Computed values

* C interstitial near the SiO₂/4H-SiC(11-20) interface, 0.9 Å into the amorphous SiO2 from interface 1, bonded to 1 C + 1 O at charge +2, bonded to 1 O at charge -2: TASK (remark: one site in one model; a metastable level in HSE06; includes a wider rearrangement of the stack; the same calculation in HSE06 missed its lab check) E(+2/+1) − EV in terms of the 4H-SiC valence band edge 0.62 eV